formula  symmetry  functional  remark  mixing energy relative to GeO2 and SiO2 in the P3221 structure [meV per atom]
Si2GeO6  C2  RPBE  doubtful: it includes the strain energy of another functional's geometry  14.73